First-principles data

With HSE06@PBE, we obtain for an atomically thin sheet of InSb$_{3}$SeS$_{2}$Te$_{3}$ (remark: doubtful) an E$_{vac}$ − E$_{CBM}$ of 4.71 eV. With DFT (PBEsol), we obtain for antimony substituting for zinc (site 1 of 4) in Zn$_{4}$BeMgSe$_{6}$ (P3m1) (1 of 12 replaced) a net spin magnetization integrated over the cell of 1 μ_B and a max. atomic spin moment m$_{s}$ of 0.238 μ_B. Calculations on magnesium substituting for aluminum in AlGa$_{2}$P$_{2}$As (P3m1) (1 of 4 replaced) with PBEsol+D3(BJ) (remark: doubtful) yield a net spin magnetization integrated over the cell of 0.000 μ_B and a max. atomic spin moment m$_{s}$ of 0.000 μ_B. Calculations on the (001) surface of cotunnite HfO2 (Pnma) (6.5 Å film) with DFT (PBE) yield a valence band maximum below the vacuum level of 7.43 eV. Calculations on Ga$_{2}$CoFe$_{5}$Ti$_{4}$ (Amm2) with SevenNet-0 (machine-learned potential) yield a ΔE$_{f}$ of -0.44 eV per atom. With DFT (PBEsol), we obtain for GeSi3 (C2/m) a shortest distance between non-H atoms of 2.351 Å. Calculations on Nb$_{4}$LiNa$_{3}$O$_{12}$ (R3) with SevenNet-l3i5 (machine-learned potential) yield a mean atomic volume of 12.3 Å^3/atom. With PBE+D3(BJ), we obtain for niobium diselenide (NbSe$_{2}$) (P6$_{3}$/mmc) a ΔE$_{f}$ of -0.86 eV per atom. Calculations on the (0 0 1) facet of δ-dinickel silicide (7.0 Å thick) with DFT (PBEsol) yield a calculated electronic band gap of 0.00 eV. In the lab, bulk Ni2Si (Pnma) shows a band gap of 0 eV (metallic, no gap). Calculations on W$_{3}$TaSe$_{8}$ (Pmm2) with GFN1-xTB (tight binding) yield a bulk modulus B of 56 GPa. With DFT (PBE), we obtain for the (1 1 0) facet of ordered Sn$_{0.5}$Ge$_{0.5}$O$_{2}$ (I4$_{1}$md) (9.4 Å thick) a valence band maximum below the vacuum level of 7.99 eV. With DFT (PBE), we obtain for a neutral nickel monovacancy in Al$_{4}$AgNi$_{2}$Ru (R-3m) (supercell size: 32 atoms) an avg. 1NN radial relaxation around the defect (+ outward, − inward) of -0.007 Å and a displacement d$_{max}$ of the most displaced host atom of 0.160 Å. With DFT-LDA, we obtain for the (001) surface of InBi (P4/nmm) (14.7 Å film) a calculated electronic band gap of 0.00 eV. Calculations on a sheet of MoSSe (Cm) (1 layer) with HSE06@PBE yield a valence band maximum below the vacuum level of 5.70 eV. With HSE06@PBE, we obtain for an atomically thin sheet of InBiS$_{3}$ (remark: doubtful) a valence band maximum below the vacuum level of 6.64 eV. Calculations on the (1 0 0) facet of FeB-type hafnium monosilicide (Pnma) (13.8 Å thick) with DFT (PBEsol) yield a mean density of states in a window of roughly ±0.2 eV centred on E$_{F}$ of 0.472 states/eV per atom. With MACE-MPA-0 (machine-learned potential), we obtain for Ga2TeSSe (Cc) a bulk modulus B of 30 GPa. With r2SCAN meta-GGA, we obtain for InGaSbAs (R3m) a mean density of states in a window of roughly ±0.4 eV centred on E$_{F}$ of 0.078 states/eV per atom. With r2SCAN meta-GGA, we obtain for YMg$_{4}$Ca (P-6m2) a mean density of states in a window of roughly ±0.4 eV centred on E$_{F}$ of 0.716 states/eV per atom. Calculations on the (1 0 0) facet of AgCsF$_{3}$ (I4/mcm) (6.3 Å thick) with DFT (PBEsol) yield a surface energy per unit area of 0.26 J m-2. Calculations on an atomically thin sheet of 2H-tin disulfide (P-3m1) (2 ML) with r2SCAN meta-GGA yield a valence band maximum below the vacuum level of 7.09 eV. Experimentally, SnS2 (P-3m1) has an ionisation energy of 6.54 eV. Calculations on the (1 1 0) facet of rock-salt titanium nitride (Fm-3m) (5.9 Å thick) with r2SCAN meta-GGA yield a DOS at E$_{F}$ of 0.478 states/eV per atom. With r2SCAN+D3(BJ), we obtain for HfSn3Se2S6 (C2/m) an avg. distance from Sn to its 6 NNs of 2.603 Å and an avg. distance from Hf to its 6 NNs of 2.604 Å. Calculations on the (10-10) surface of WCu5 (P6322) (7.7 Å film) with SCAN yield a calculated electronic band gap of 0.00 eV.